DFT results

A neutral S vacancy (next to 2 Mo and 1 Re) in Mo3ReS6Se2 [Pmm2] (24-atom cell, from the pure elements) was studied in PET-OMat-S (machine-learned potential) (remark: doubtful: it includes the strain energy of another functional's geometry), where its formation energy equals 1.90 eV.
Cs₂MnBr₆ [Fm-3m] was studied in PBEsol+U, where its magnetic moment equals 0.33 μB per atom.
A neutral Hf vacancy in HfMn4Al [F-43m] (24-atom cell, from the pure elements) was studied in r²SCAN (remark: doubtful), where its formation energy equals 4.42 eV.
Within HSEsol, Yb₉Si₁₃Ge₂ [Cm] (intermediate defect pair) (remark: doubtful: it includes the strain energy of another functional's geometry) is found to have an interaction energy of the pair (negative for attraction) of -0.008 eV.
WMo2ReSe8 [Pm] was studied in r2SCAN+D3(BJ), where its lattice constant a equals 7.485 Å, its lattice constant b equals 3.337 Å, its lattice constant c equals 9.987 Å, its density equals 8.067 g/cm³, its mean distance to the nearest neighbour equals 2.516 Å and its β of the conventional cell equals 99.93 °.
Neutral titanium on the calcium site in CaPbTi₂O₆ [Amm2] (40-site supercell) was studied in HISS (remark: doubtful: the moment doesn't fit the electron count, so bands are partly filled on this k-mesh), where its calculated widest gap near the Fermi level equals 3.097 eV, its calculated gap between filled and empty levels equals 0.000 eV, its net spin moment of the cell equals 1 μB and its largest spin moment on one atom equals 0.801 μB.
Within HSE06, Y2Au2SiGe [Cm] is found to have a calculated band gap of 0.00 eV.
Within r²SCAN, W₂Au₁₀Zn₃Pd [Amm2] is found to have a volume of 16.5 Å³ per atom.
Within HSE06, a (100) slab of Hf₂N₂Se [Immm] (3.6 Å thick layer) is found to have an electron affinity of 3.31 eV.
A neutral Zn vacancy in LaPd4Zn [Cmmm] (36-atom cell, from the pure elements) was studied in r2SCAN+SOC (remark: doubtful: it includes the strain energy of another functional's geometry), where its formation energy equals 2.26 eV.
Within HSE06, Pt2ZnGa2 [P4/mbm] (remark: doubtful: it includes the strain energy of another functional's geometry) is found to have a formation energy of -0.64 eV per atom.
A (010) slab of YNbN₂ [Pnma] (4.9 Å thick layer) was studied in vdW-DF3-opt1, where its density of states within about 0.2 eV of the Fermi level equals 0.602 states/eV per atom.
Within mBEEF, a neutral arsenic monovacancy (site 2 of 3) in Al₅As₃Sb₂ [R3m] (vs. pure elements, 40 atoms/cell) (remark: doubtful: it includes the strain energy of another functional's geometry) is found to have a formation energy of 4.46 eV.
Within optB86b-vdW, a (001) slab of β-LiSn [I4₁/amd] (17.1 Å thick layer) is found to have a work function of 4.08 eV.
MoRu₂Ni [Imm2] was studied in PBEsol, where its formation energy equals 0.06 eV per atom.
A neutral N vacancy (next to 2 Ti and 4 W) in Ti2TaW3N6 [Pmm2] (24-atom cell) was studied in PBEsol+DMFT, where its largest lasting moment of a d shell in the paramagnet equals 0.051 μB and its largest instantaneous moment of a d shell equals 1.438 μB.
K₂PbSnGeSe₄ [Cm] was studied in GW (G0W0@PBEsol), where its calculated band gap equals 1.31 eV.
Within r²SCAN, nitrogen replacing carbon in TiCrC₂ [P6₃/mmc] (1/16 substitution) is found to have a substitution energy of -1.29 eV.
MnFe₂Ge [F-43m] was studied in PBEsol, where its volume equals 11.1 Å³ per atom.
Within r²SCAN, neutral nitrogen on the sulfur site in Li₉NS₃ [Pm-3m] (52-site supercell) is found to have a net spin moment of the cell of 1 μB and a largest spin moment on one atom of 0.696 μB.
Within r2SCAN+SOC, the (010) surface of Y5CS5 [C2/m] (8.1 Å film) is found to have a density of states within about 0.2 eV of the Fermi level of 0.325 states/eV per atom.
ZrMoO₄ [I4₁/amd] was studied in PBEsol, where its formation energy equals -2.57 eV per atom.
Within LDA, Ta3VW4 [P4/mmm] (remark: doubtful: it includes the strain energy of another functional's geometry) is found to have a formation energy of -0.07 eV per atom.
Within MACE-MPA-0 (machine-learned potential), nickel replacing platinum in CoPt₂ [I4/mmm] (1/18 substitution) is found to have a substitution energy of 0.12 eV.
In2GaAlO6 [R-3] was studied in SevenNet-0 (machine-learned potential), where its volume equals 11.0 Å³ per atom.
Within r²SCAN, a neutral arsenic monovacancy in Al₂BP₂As [P3m1] (54-site supercell) is found to have a net spin moment of the cell of 1 μB and a largest spin moment on one atom of 0.183 μB.
Within LDA, bismuth replacing tellurium (site 2 of 4) in BaCu₆SeTe₆ [P2] (1/12 substitution) (remark: doubtful: it includes the strain energy of another functional's geometry) is found to have a substitution energy of 0.85 eV.
Mercury replacing zinc (next to 4 Hf, 4 Y and 3 Zn) in Y₂Hf₃Zn₂ [R3m] (1/8 substitution) was studied in HISS, where its density of states within about 0.4 eV of the Fermi level equals 0.523 states/eV per atom.
CaNiCuSi₂ [I-4m2] was studied in MS-B86bl, where its density of states within about 0.4 eV of the Fermi level equals 0.465 states/eV per atom.
A neutral zinc monovacancy (site 1 of 3) in 6H-ZnS (36-atom cell, Zn-rich growth conditions) was studied in PBEsol (remark: doubtful), where its formation energy equals 4.10 eV.
Titanium replacing hafnium in Hf₂Zr₇ [P-62m] (1/6 substitution) was studied in PET-OMat-S (machine-learned potential), where its substitution energy equals 0.05 eV.
The (110) surface of Mg2V2O7 [C2/m] (10.1 Å film) was studied in r²SCAN, where its ionization energy equals 7.83 eV.